Calculated properties

derived from DFT (r²SCAN) run on Sr9Ag2Cd4O14 in C2/m finished: band gap of the r2SCAN run from which G0W0 starts = 1.96 eV
derived from DFT (r²SCAN) run on chalcopyrite SnBeAs₂ in I4̄2d finished: band gap of the r2SCAN run from which G0W0 starts = 0.99 eV
derived from DFT (r²SCAN) run on AlMg₂AgTe₄ in I4̄2m finished: band gap of the r2SCAN run from which G0W0 starts = 2.35 eV
DFT (r²SCAN) run on FeVSbO6 in P42nm finished: band gap of the r2SCAN run from which G0W0 starts = 1.01 eV
derived from DFT (r²SCAN) run on copper zinc silicon sulfide in Pc finished: band gap of the r2SCAN run from which G0W0 starts = 2.09 eV
derived from DFT (r²SCAN) run on YAG (Y3Al5O12) in Ia-3d finished: band gap of the r2SCAN run from which G0W0 starts = 5.10 eV